DFT results

single Ag atom adsorbed on Fe(100) | transition-state theory on RPBE (remark: the same calculation in r2SCAN+rVV10 missed its lab check on barriers) | single-path hopping rate in the most favorable direction at 25 °C 2.3e+06 s⁻¹ | single-path hopping rate in the most favorable direction at 100 °C 3.5e+07 s⁻¹ | single-path hopping rate in the most favorable direction at 250 °C 7.8e+08 s⁻¹ | single-path hopping rate in the most favorable direction at 400 °C 4.3e+09 s⁻¹